Computed values

rev-vdW-DF2 gives the reaction Rh(EtCp)(chd)* → Rh(EtCp)* + chd* on Rh(111) precovered with 5.7 NH per nm² (1.57 nm² cell, chd: 1,3-cyclohexadiene) (remark: this method missed its lab check on clean surfaces' barriers; the path may rise further; a lower path may have been missed; only an estimate, as no saddle converged) an Ea from the adsorbed reactant of 1.64 eV and an ETS relative to the gas-phase reactant of 0.65 eV. optB88-vdW//rev-vdW-DF2 predicts that the reaction HCOOH* → HCOO* + H* on Ru(0001) precovered with 2.9 PF3 per nm² (1.02 nm² cell) (remark: the same calculation in rev-vdW-DF2 missed its lab check on clean surfaces' barriers) has an Ea from the adsorbed reactant of 0.37 eV, a reverse barrier referenced to the products adsorbed separately of 1.35 eV and a transition-state energy relative to that on the clean surface, both referenced to the gas phase of -0.11 eV. r2SCAN+rVV10//rev-vdW-DF2 gives the reaction Ir(EtCp)(cod)* → Ir(cyclo[CCH2CH2CHCHCH2CH2CH])(EtCp)* + H* on Ir(100) (cod: 1,5-cyclooctadiene) (remark: the same calculation in rev-vdW-DF2 missed its lab check) an Ea from the adsorbed reactant of 0.60 eV and an ETS relative to the gas-phase reactant of -1.63 eV.